First-principles data

tetragonal Ag2NiGeSe4 in I-4, No. 82, spin-polarized, FM / DFT (LDA) / magnetization M: 0.00 Bohr magnetons per atom
trigonal LaMnSbO6 in P312, No. 149, biaxially strained by +1% in the (0001) plane / rVV10+U / magnetization M: 0.33 Bohr magnetons per atom
tetragonal Fe3N2 in I4/mmm, No. 139, AFM, alternating (100) planes / DFT-r2SCAN / magnetization M: 0.00 Bohr magnetons per atom
rhombohedral Na2RuBr6 in R-3, No. 148 / revTPSS / magnetization M: 0.22 Bohr magnetons per atom